Simulation summary

| formula | space group | case | functional | harmonic mean of the directional hole effective masses [m0] |
|---|---|---|---|---|
| GaS2 | P-1 | freestanding sheet, 1 ML | vdW-DF-cx | 1.996 |